DFT results

Mg3RhAg (space group Cmcm), neutral C interstitial, relative to the pure elements, supercell of 30 atoms by HSE (remark: doubtful: it includes the strain energy of another functional's geometry) → ΔEf 1.88 eV
TaPtSSe3 (space group P3m1), neutral Se antisite on the S site, relative to the pure elements, supercell of 24 atoms by PET-MAD-S 1.6 (machine-learned potential) (remark: doubtful: it includes the strain energy of another functional's geometry) → ΔEf 0.42 eV
HfRuPtSi2 (space group I-4m2), neutral Hf antisite on the Ru site, relative to the pure elements, supercell of 45 atoms by GGA-PBEsol → ΔEf 1.61 eV
SrNiGe3 (space group I4mm), neutral Ge vacancy (6-fold site), relative to the pure elements, supercell of 25 atoms by GGA-PBEsol → ΔEf 1.65 eV